At the DFT-r2SCAN level, half-Heusler TiRhSb (F-43m) shows a V/N of 19.0 A^3/atom.